Simulation summary

| formula | symmetry | case | theory | remark | result |
|---|---|---|---|---|---|
| cubic RuAl intermetallic | #221 | isolated 1.05 nm thick (110) slab, 5 atomic planes, ordered array of 7.9 H adatoms per nm² on the upper surface, at 300 K, current flow in the [001] direction | RPBE on rescaled r2SCAN geometries | not checked against measurements; functionals differ widely on its moments | ballistic conductance per unit width G/W 13.4 G₀/nm; ballistic Landauer conductance per cross-sectional area G/A 0.974 ×10¹⁵ S/m²; bulk-normalized ballistic conductance per area 0.785; bulk-normalized conductivity (CRTA, same τ as bulk) 0.574; ballistic conductance normalised by that of the bare film for the same transport direction 0.871 |
| reaction of the F⁻ anion with the silicon nitride model compound SiF<sub>3</sub>-NHSiH<sub>3</sub> to break the Si–N bond under aqueous conditions | - | 1 further explicit water, etchant at 1 mol/L, associative path | ωB97M-V/SMD//B3LYP-D4 | this method missed its lab check; another path, with a much lower barrier, may be taken instead; with so few waters the separated reactants lie too high, so the etchant seems too reactive; ωB97M-V's Si-N barriers are far below those from measured etch rates | contribution of the gas-phase electronic energy to Δ‡G at T = 25 °C 93.1 kJ/mol; ΔΔG‡_solv (continuum model, 25 °C) -27.0 kJ/mol; ΔZPVE term in ΔG‡ (25 °C) -4.6 kJ/mol; thermal enthalpy correction to ΔG‡ (excluding ZPE) at 25 °C -6.5 kJ/mol; −TΔ‡S (25 °C) 15.4 kJ/mol |
| wurtzite GaN with Sc on 16.7% of the cation sites | - | (0001) film at +2% biaxial strain, one quasi-random Ga40Sc8N48 cell | PBEsol | the same calculation in HSE06 missed its lab check | theoretical energy band gap (counting any defect levels) 1.96 eV |
| the reaction Rh(MeCp)* + O* → Rh* + cyclo[C(CH3)(O)CHCHCHCH]* on Rh(211) | - | - | rev-vdW-DF2 | this method puts whole depositions too far uphill | energy change of the surface reaction, each species adsorbed on its own 1.00 eV |
| fully strained (unrelaxed in-plane) epitaxial V layer on Pd(110) | - | - | RPBE | the same calculation in r2SCAN+rVV10 missed its lab check on wetting; the slab's magnetism may be an artefact | differential formation energy per atom of monolayer 2 (reference: unstrained bulk metal) 0.48 eV; differential formation energy per atom of monolayer 3 (reference: unstrained bulk metal) -0.30 eV; subsurface burial energy of the first monolayer, per atom (negative if burial is favored) -0.68 eV |
| SiO<sub>2</sub> (amorphous, surface OH: 4.1 nm⁻²) | - | band of the C-H stretch of CH3 bonded to N (2 modes per cell) at the reacting site before the step O-H* + O-SiMe2(NMe2)* → (O)2SiMe2* + HNMe2 (earlier: SiMe2(NMe2)2 binds at O-H and loses NMe2 as HNMe2), computational cell 1.5 nm² in area | rev-vdW-DF2 | one small patch, and a learned potential made the glass | d<sub>avg</sub> of the bonds involved in the stretching mode 1.104 Å |
| hexagonal SrPt<sub>3</sub>Al<sub>2</sub> intermetallic | #191 | - | PBEsol + Boltzmann transport | the same calculation in r2SCAN missed its lab check; the lattice has imaginary phonons at 295 K in one or more functionals | electrical resistivity due to phonon scattering at 673 K, current along a 61.2 μΩ-cm; c-axis phonon-limited resistivity at 673 K 11.7 μΩ-cm; direction-averaged phonon-limited resistivity at 673 K 25.4 μΩ-cm |
| tetragonal Pd<sub>5</sub>AgP (palladium silver phosphide) | #123 | - | r2SCAN + SOC | not checked against measurements | Sharvin conductance per unit area through the (001) plane 0.571 ×10¹⁵ S/m²; Sharvin conductance per unit area through the (100) plane 0.546 ×10¹⁵ S/m²; Sharvin conductance per unit area through the (110) plane 0.581 ×10¹⁵ S/m²; Sharvin conductance per unit area through the (101) plane 0.564 ×10¹⁵ S/m²; Sharvin conductance per unit area through the (111) plane 0.574 ×10¹⁵ S/m²; orientation-averaged ballistic conductance per unit area 0.567 ×10¹⁵ S/m² |